First-principles data

orthorhombic In₃AlAs₂PSb in #38 | DFT (LDA) | mixing enthalpy with respect to Amm2 In₃AlP₃Sb and Amm2 In₃AlAs₃Sb: 2.354 meV atom⁻¹